VN (P-6m2, no. 187), manganese in an interstitial position / r2SCAN meta-GGA / net Bader charge of manganese: 0.20 e / μ(Mn): 0 μB / relaxation volume: 16.1 Å³ / shortest Mn-N interatomic distance: 1.67 angstrom / shortest Mn-V interatomic distance: 2.13 angstrom
W (Im-3m, no. 229), Mn substituting for W at the (112) coherent twin boundary / r2SCAN meta-GGA / net atomic charge of Mn from Bader analysis, site nearest the fault plane: 0.36 e / nearest-neighbour distance of Mn at the site closest to the fault plane: 2.743 angstrom / net atomic charge of Mn from Bader analysis, far from the fault: 0.37 e / shortest interatomic distance to Mn at a site far from the fault: 2.747 angstrom / V_rel (far from the fault): -2.2 Å³
MoSi2 (I4/mmm), Mn migration by the interstitial mechanism / r2SCAN meta-GGA / Bader charge on Mn at the saddle point: -0.60 e / magnetic moment of Mn at the transition state: 2.45 μB / saddle-point relaxation volume: 21.5 Å³ / minimum Mn-Si distance at the transition state: 2.01 angstrom / minimum Mn-Mo distance at the transition state: 2.34 angstrom
extra Mn atom in porous organosilicate glass (SiCOH) with two methyl groups to three Si, q = +1 e, averaged over the simulation cells / r2SCAN meta-GGA (remark: the glass is a bond-switching model) / Q_Bader(Mn) at the saddle point of the migration path: 0.89 e / M_tot at the migration TS: 6 μB / minimum Mn–neighbour separation at the saddle point of the migration path: 2.26 angstrom / E_strain of the glass (transition state of migration): 0.68 eV